Calculations on amorphous Zn75Sn25 oxide with r2SCAN+rVV10 (remark: a learned potential made the glass) yield a material density of 5.887 g/cm³, an elastic modulus of 101 GPa, a ⟨CN_cation⟩ of 4.64, a mean nearest-neighbour bond distance of 2.016 angstrom and a formation energy relative to the pure elements of -1.61 eV/atom. Calculations on non-crystalline Zr0.89Ba0.11O1.89 with r2SCAN with HSE06's shift (remark: a learned potential made the glass) yield a calculated Tauc optical gap of 5.15 eV and an index of refraction at 633 nm of 2.112. With DFT-r2SCAN, we obtain for non-crystalline In0.43Zn0.26Hf0.2Sn0.11O1.525 (remark: a learned potential made the glass) an ε(0) of 16.3. With r2SCAN with HSE06's shift, we obtain for amorphous Ge28Sb12Se60 (remark: a learned potential made the glass) an index of refraction at 1550 nm of 2.924. Calculations on a-Co0.47Fe0.23Ta0.17B0.13 with DFT-r2SCAN (remark: a learned potential made the glass) yield a material density of 10.44 g/cm³, a CN_avg of 12.2, a mean nearest-neighbour bond distance of 2.534 angstrom and a formation energy relative to the pure elements of 0.0225 eV/atom. With r2SCAN with HSE06's shift, we obtain for amorphous B46H34Si15N5 at 1.673 g/cm³ (remark: a learned potential made the glass; this method failed a lab check: refractive index) an index of refraction at 633 nm of 2.625. With r2SCAN+rVV10, we obtain for non-crystalline Ti0.61Ta0.39O2.195 (remark: a learned potential made the glass) a material density of 5.712 g/cm³, an elastic modulus of 107 GPa, a ⟨CN_cation⟩ of 5.69, a mean nearest-neighbour bond distance of 1.952 angstrom and a formation energy relative to the pure elements of -3.17 eV/atom. Calculations on non-crystalline Al0.5La0.5O1.5 with a learned potential yield a mass density ρ_m of 4.819 g/cm³, an atomic number density of 67.84 atoms/nm³ and a ⟨CN_cation⟩ of 5.532.